With RPBE + transition-state theory with r²SCAN vibrations, we obtain for intermetallic Al4Ca (space group I4/mmm, No. 139) (off-stoichiometric, +0.2 at.% Al) (remark: the same calculation in r2SCAN missed its lab check on diffusion in compounds; a lower path may exist) a Arrhenius activation energy at 300 °C of the net-transport (not tracer) diffusivity of Ca (in the basal plane) of 1.62 eV, a log10 of the net-transport (not tracer) diffusivity of Ca in cm²/s at 100 °C (in the basal plane) of -29.4, a log10 of the net-transport (not tracer) diffusivity of Ca in cm²/s at 300 °C (in the basal plane) of -21.8 and a log10 of the net-transport (not tracer) diffusivity of Ca in cm²/s at 400 °C (in the basal plane) of -19.6.

Calculations on a BaTiO3(001) thin-film capacitor (polar tetragonal P4mm phase) with TiN(001) electrodes at zero bias (short circuit) (17 cation planes thick, ending in TiO2, rock-salt TiN strained to fit the film, abrupt single-domain model) with r²SCAN+rVV10 (remark: the same calculation in HSE06 missed its lab check; the electrode is strained by up to 6.1%; carriers spilled into the film in r2SCAN+rVV10, so barriers and fields reflect a pinned band edge, not the interface) yield an electron barrier (interface that the polarization points away from) of -0.07 eV, an electron barrier (interface that the polarization points toward) of -0.25 eV, a hole barrier (interface that the polarization points away from) of 2.28 eV and a hole barrier (interface that the polarization points toward) of 2.46 eV.

Calculations on MoO2Cl2* + SiH3* → MoO2Cl* + SiH3Cl* on Mo3Si(110) (Si termination) with RPBE//rev-vdW-DF2 (remark: this method puts whole depositions too far uphill) yield a reaction energy (each species adsorbed separately) of -0.82 eV.

With PBE0-D3(BJ)/SMD//B3LYP-D4, we obtain for the aqueous reaction Cl2 + Si(OH)(SiH3)3 → SiCl(OH)(SiH3)2 + SiH3Cl (undissociated molecules at 1 mol/L in pure water, no explicit solvent) (remark: checked against only a few measurements) a Gibbs energy of reaction at 25 °C of -359.5 kJ/mol.

With rev-vdW-DF2//r²SCAN+rVV10, we obtain for the reaction O-H* + Ir(acac)3 → O-Ir(acac)2* + Hacac (first ligand exchange) on hydroxylated monoclinic HfO2(-111) surface with terminal and bridging OH densities of 2.3 and 2.3 nm⁻², respectively (slab model with a 1.31 nm² lateral cell) (remark: not checked against measurements; a structure isn't fully relaxed; that state lies past the path's highest saddle) an adsorption energy before reaction (negative if bound) of -1.66 eV.

With harmonic transition-state theory on optB88-vdW//rev-vdW-DF2, we obtain for WCl6* + Si* → WCl5* + SiCl* on Si-terminated tetragonal WSi2(112) (remark: the same calculation in rev-vdW-DF2 missed its lab check on barriers) a log10 of the forward rate constant in s⁻¹ (200 °C, per site at unit coverages) of 5.4, a log10 of the forward rate constant in s⁻¹ (300 °C, per site at unit coverages) of 6.7, a log10 of the forward rate constant in s⁻¹ (400 °C, per site at unit coverages) of 7.6 and a log10 of the backward rate constant in s⁻¹ (300 °C, per site at unit coverages) of -0.6.

With r²SCAN-D4//ωB97X-D3(BJ), we obtain for the gas-phase ion-pair formation e⁻ + Ru(CO)(PMe3) → Ru(PMe3)⁻ + CO⁺ + e⁻ (remark: not checked against measurements; a ground state's spin is unsure) a thermochemical threshold energy at 0 K of 15.86 eV.

With ωB97M-V//PBE0-D3(BJ), we obtain for the gas-phase reaction Sc2Cp4Cl2 → 2 ScCp2Cl (remark: not checked against measurements) a dissociation enthalpy at 298 K of 165.5 kJ/mol.

Calculations on a recoiling O atom in Al2O3 (corundum structure, bonded to 4 Al, 190-atom cell at 0 K, kicked about 3° off the line of one of its bonds, towards that neighbour, 3° from pointing at a bonded neighbour, 120° from the c axis, on a line that passes 0.1 Å from the Al atom 1.9 Å ahead) with r²SCAN molecular dynamics (remark: this method missed its lab check in oxides; from the kinematics of one head-on collision with a free atom) yield a minimum Xe ion energy to give the threshold recoil (for any lasting damage) of 106 eV and a minimum electron energy to give the threshold recoil (for any lasting damage) of 242 keV.

Calculations on the B_Ge-V_Si associate in zincblende SiGe (ordered-alloy cell, N↑ − N↓ equivalent to 0 μB with defect charge +1 and 1 μB with defect charge 0) with r2SCAN meta-GGA (remark: one charge would lose its carrier to a band; such values missed their lab check) yield a relaxation energy (charge +1, from the geometry of charge 0) of 0.07 eV, a Huang Rhys factor (charge +1, from the geometry of charge 0) of 6.9, an effective phonon energy (charge +1, along the +1/0 configuration coordinate) of 10 meV, a relaxation energy (charge 0, from the geometry of charge +1) of 0.07 eV, a Huang Rhys factor (charge 0, from the geometry of charge +1) of 6.8 and an effective phonon energy (charge 0, along the +1/0 configuration coordinate) of 10 meV.

With PBE0-D3(BJ)//ωB97X-D3(BJ), we obtain for the gas-phase dissociative electron attachment e⁻ + SnMe(OH)3 → Sn(OH)3⁻ + CH3 (remark: not checked against measurements) a thermochemical threshold energy at 0 K of -0.04 eV.

With ωB97M(2)//PBE0-D3(BJ), we obtain for the gas-phase reaction Bi(OEt)3 + NH3 → Bi(NH2)(OEt)2 + EtOH (remark: not checked against measurements) a reaction enthalpy at 298 K of 38.4 kJ/mol.

With r²SCAN+rVV10, we obtain for wurtzite AlN with Dy on 8.33% of the cation sites (stress-free, one quasi-random Al44Dy4N48 cell, single domain) (remark: this method missed its lab check) a piezoelectric constant d33 of 7.0 pm/V, a piezoelectric constant d31 of -2.9 pm/V, a piezoelectric constant d15 of -3.1 pm/V and a piezoelectric constant d33,f of a clamped film (along c) of 4.99 pm/V.

Calculations on H atom loss from gaseous SnH3(OH) to form SnH2(OH) with ωB97M-V//ωB97X-D3(BJ) (remark: not checked against measurements) yield a bond dissociation energy at 0 K of 3.14 eV.

Calculations on Ca-doped polar orthorhombic Hf0.5Zr0.5O2 (Pca2₁) with Ca on 6.25% of cation sites and charge-compensating vacancies on 3.12% of O sites ((111) film, -2% biaxial strain, one Hf15Zr15Ca2O62 SQS) with HSE06 on r²SCAN+rVV10 geometries (remark: not checked against measurements) yield a calculated band gap (counting any defect levels) of 5.1 eV.

Calculations on NbCl5 adsorbed on hydroxylated m-ZrO2(-111), 4.5 bridging OH nm⁻² (molecularly adsorbed at 0.75 per nm²) with r²SCAN+rVV10 (remark: a bond of the surface opens) yield a deformation energy of the surface of 3.03 eV, a deformation energy of the adsorbate of 1.59 eV, an interaction energy of the deformed adsorbate and surface of -7.52 eV, a nonlocal dispersion term of the adsorption energy of -0.63 eV, a zero-point energy change on adsorption of 0.02 eV and a highest harmonic wavenumber of the adsorbate of 390 cm-1.

Calculations on a Pd_Si center in alpha-quartz silica (space group P3221, No. 154) (spin state with total moment 2 μB for defect charge 0 and 1 μB for defect charge -1, metastable form of the defect at charge -1) with DD-r²SCAN (remark: the spin is unsure; a lower state was found) yield a transition level above valence band (0/-1) of 4.25 eV and a transition level below conduction band (0/-1) of 6.33 eV.

With HSE06 hybrid DFT, we obtain for a vacancy of Si next to interstitial H in diamond cubic Si (space group Fd-3m) (charge 0, spin 1/2, about Cs symmetry, nucleus: Si with 4 Si at 2.36 Å, 3.8 Å from the atom with the most spin) a net spin on the atom (in its Voronoi cell) of 0.037 electrons, a net s spin on the atom (in its PAW sphere) of 0.003 electrons, a net p spin on the atom (in its PAW sphere) of 0.013 electrons and a net d spin on the atom (in its PAW sphere) of 0.001 electrons.

With r²SCAN+rVV10, we obtain for wurtzite AlN alloyed with Mg at 4.17% of the metal sites and O at 4.17% of the non-metal sites (fully relaxed, single Al46Mg2N46O2 SQS) (remark: not checked against measurements) a lattice constant a of 3.112 Å and a lattice constant c of 4.976 Å.

With DFT (PBEsol), we obtain for rutile TiO2 with 4 Ti replaced by La and 2 oxygen vacancies in a supercell of 8 formula units (lowest arrangement found, stress-free, space group Cc, the ideal rutile cell's axes a ≤ b) (remark: the same calculation in PBEsol on the r2SCAN+rVV10 structure missed its lab check; the rutile cell is probably only metastable; the rutile cell is partly reconstructed) an optical permittivity along a of 4.91, an optical permittivity along b of 4.91 and an optical permittivity along c of 5.17.

Calculations on the gas-phase reaction GaMe(OMe)2 → GaMe(OMe) + OMe with ωB97M-V//PBE0-D3(BJ) (remark: not checked against measurements) yield a bond dissociation enthalpy at 298 K of 370.3 kJ/mol, a Gibbs energy of reaction at 298 K and 1 bar of 320 kJ/mol, a Gibbs energy of reaction at 500 K and 1 bar of 284 kJ/mol and a Gibbs energy of reaction at 700 K and 1 bar of 248 kJ/mol.

Calculations on O substituting for N at the 180° domain wall on (10-10) in wurtzite AlN (zigzag inversion domain boundary (IDB*), charge state q = +1, one defect per 93 Å² of wall, planar wall motion) with LDA on r²SCAN+rVV10 geometries (remark: not checked against measurements; uncorrected for its images' field, which can attract the wall) yield a barrier for the wall to step through the defect (easier direction) of 2.775 eV, a barrier for the wall to step through the defect (harder direction) of 2.978 eV, a highest overall climb for the wall to pass the defect (easier direction) of 3.111 eV and a highest overall climb for the wall to pass the defect (harder direction) of 3.134 eV.

With optB88-vdW//rev-vdW-DF2, we obtain for HCl adsorbed on Si-terminated CoSi2(111) precovered with 2.0 Co(Cp) per nm² (1.49 nm² cell) (remark: the same calculation in rev-vdW-DF2 missed its lab check on clean surfaces) an adsorption energy (negative if bound) of -0.65 eV.

Calculations on SiBr3CH3* → SiBr3* + CH3* on hex. MoSi2(10-11) (Si-term.) with r²SCAN+rVV10//rev-vdW-DF2 (remark: the same calculation in rev-vdW-DF2 missed its lab check) yield an activation barrier from the adsorbed reactant of 1.93 eV and an energy of the transition state relative to the gas-phase reactant of 1.36 eV.